First-principles data

formula  system  method  remark  result
aqueous cleavage of the Si-N bond of Si(NH2)2-NH in the ring Si(NH2)2NH(SiH2NH)2 (a cluster model of silicon nitride) by water  pure water, 3 explicit water molecules added, via the associative pathway  ωB97M-V/C-PCM//B3LYP-D4  this method missed its lab check; ωB97M-V's Si-N barriers are far below those from measured etch rates  maximum Gibbs energy rise from the reactants or any minimum to a later transition state at 25 °C 81.9 kJ mol⁻¹; log10 of the per-bond transition state theory rate in s⁻¹ at 25 °C in pure H2O -1.6
hydroxylated monoclinic HfO2(-111), with 2.3 terminal OH and 2.3 bridging OH per nm²  C atom (in C6H15HfN2; bonded to 3 H and N; one of 2 alike) of the adsorbed product of the step O-Hf(NEtMe)3* → O-Hf(NEtMe)(NMeCHMe)* + HNEtMe (earlier: Hf(NEtMe)4 binds at O-H and loses NEtMe as HNEtMe), coverage 0.76 per nm²  PBEsol ΔSCF on r2SCAN+rVV10 geometries  not checked against measurements; the product may have lower forms  C 1s core-level shift relative to C bonded to 3 H and one N in gas-phase Hf(NEtMe)4 -0.22 eV